gaseous Al(EtCp)Me, name: (ethylcyclopentadienyl)(methyl)aluminium by ωB97M-V//ωB97X-D3(BJ) => aluminum 3s content of the orbital vacated by vertical electron removal 40 %, aluminum 3p content of the orbital vacated by vertical electron removal 27 %, carbon 2p content of the orbital vacated by vertical electron removal 22 %, carbon 2s content of the orbital vacated by vertical electron removal 4 %, contribution from outside the free atoms' occupied shells to the orbital emptied by vertical ionisation 5 %, r_rms (ionized orbital, vertical ionization) 2.0 Å
gaseous AlCl(NEt2), name: chloro(diethylamido)aluminium by ωB97M-V//ωB97X-D3(BJ) => aluminum 3s content of the orbital vacated by vertical electron removal 42 %, aluminum 3p content of the orbital vacated by vertical electron removal 28 %, chlorine 3p content of the orbital vacated by vertical electron removal 12 %, nitrogen 2p content of the orbital vacated by vertical electron removal 6 %, contribution from outside the free atoms' occupied shells to the orbital emptied by vertical ionisation 6 %, r_rms (ionized orbital, vertical ionization) 1.8 Å